Computed values

* Al2 Ca1 Ni3 (P6/mmm): r²SCAN, with independent particles film's extinction coefficient k at 248 nm 1.84, film's refractive index n at 248 nm 1.36